At the optB88-vdW level, a neutral Ag-on-Pt antisite (site 4 of 4) in Y2Pt9Ag (P4/mmm) (24-atom cell) shows a density of states within about 0.4 eV of the Fermi level of 0.719 states/eV per atom.
According to BEEF-vdW, Ba2Au3Zn4Ge (P-4m2) has a density of states within about 0.4 eV of the Fermi level of 0.466 states/eV per atom.
According to AM05, Cu substituting for Co in MgLaCoAl2 (P4/mmm) (1 in 8) (remark: doubtful: it includes the strain energy of another functional's geometry) has a substitution energy of 1.18 eV.
At the r²SCAN level, a (010) slab of η-AuSn4 (Ccce) (17.6 Å slab) shows a work function of 4.12 eV.
According to HSE06, a Ga-for-Ni substitution (Ga_Ni) in CuAl2-type Ta2Ni (1/8 substitution) (remark: doubtful: it includes the strain energy of another functional's geometry) has a substitution energy of -0.08 eV.
According to HSE06+D3(BJ), a sheet of In2SSeTe (Cm) (3 layers) has a calculated band gap of 0.00 eV.
According to r²SCAN+D3(BJ), a 2D form of SbP (antimony phosphide) (P-1) (N = 2 layers) (remark: doubtful) has a work function of 4.54 eV.
According to PBEsol, a (010) slab of MgIrP (magnesium iridium phosphide) (P21/c) (10.3 Å slab) has a density of states within about 0.2 eV of the Fermi level of 0.377 states/eV per atom.
According to LDA, K2PbSnGeSe4 (Cm) (remark: doubtful: it includes the strain energy of another functional's geometry) has an energy of mixing from K2PbSn2Se4 and K2PbGe2Se4 in the C2/m structure of -3.253 meV/atom.
At the PET-OMAD-S (machine-learned potential) level, intermetallic Pt5AgZn6 (Cmmm) shows a formation energy of -0.49 eV per atom.
According to DD-RSH-CAM, a Si-for-Ge substitution (Si_Ge) in CaAu2GeS2Se2 (C2) (1/4 substitution) has a calculated widest gap near the Fermi level of 2.096 eV and a calculated gap between filled and empty levels of 2.096 eV.
At the vdW-DF2 level, a neutral In antisite on the Ga site (In_Ga) (next to 4 N) in In3Ga3N4As2 (Cm) (36-atom supercell, elemental reference states) (remark: doubtful: it includes the strain energy of another functional's geometry) shows a formation energy of 0.44 eV.